DFT-LDA gives MgGeO2 [I4mm] (remark: doubtful: the cell is unstable against strain in DFT) an elastic modulus C11 of 98.47 GPa, an elastic modulus C12 of 120.4 GPa, an elastic modulus C13 of 39.29 GPa, an elastic modulus C33 of 104.7 GPa and an elastic modulus C44 of 13.86 GPa. hybrid DFT (HSE06) predicts that RbNbO3 [R3m] (remark: doubtful: the cell is unstable against strain in DFT) has an elastic modulus C11 of 190.3 GPa, an elastic modulus C12 of 57.73 GPa, an elastic modulus C13 of 24.47 GPa, an elastic modulus C33 of 193.2 GPa and an elastic modulus C44 of 18.45 GPa. PBEsol+D3(BJ) gives cubic tricopper arsenide (Cu3As) [Pm-3m] (remark: doubtful: the cell is unstable against strain in DFT) an elastic modulus C11 of 181.6 GPa, an elastic modulus C12 of 6.65 GPa and an elastic modulus C44 of -8.37 GPa. SevenNet-0 (machine-learned potential) predicts that trigonal palladium copper telluride PdCu2Te6 [P-31m] has an elastic modulus C11 of 9.85 GPa, an elastic modulus C12 of 132.3 GPa, an elastic modulus C13 of 55.49 GPa, an elastic modulus C33 of 80.82 GPa and an elastic modulus C44 of -89.34 GPa. DFT (PBEsol) predicts that cubic scandium platinum boride Sc2Pt6B [Fm-3m] (remark: doubtful: the cell is unstable against strain in DFT) has an elastic modulus C11 of 268.4 GPa, an elastic modulus C12 of 199.4 GPa and an elastic modulus C44 of -75.54 GPa. DFT (PBEsol) predicts that tetragonal Y-Li-In compound Y2Li2In [P4/mbm] has an elastic modulus C11 of 42.12 GPa, an elastic modulus C12 of 48.22 GPa, an elastic modulus C13 of 28.50 GPa, an elastic modulus C33 of 68.24 GPa and an elastic modulus C44 of 18.96 GPa. DFT (PBEsol) gives Hf3SiO8 [I-42m] (remark: doubtful: the cell is unstable against strain in DFT) an elastic modulus C11 of 364.5 GPa, an elastic modulus C12 of 247.2 GPa, an elastic modulus C13 of 134.5 GPa, an elastic modulus C33 of 362.4 GPa and an elastic modulus C44 of -5.75 GPa. PET-OMAD-S (machine-learned potential) gives Au2In2Sb [P3m1] an elastic modulus C11 of 71.35 GPa, an elastic modulus C12 of 75.39 GPa, an elastic modulus C13 of 58.41 GPa, an elastic modulus C33 of 75.98 GPa and an elastic modulus C44 of 11.12 GPa.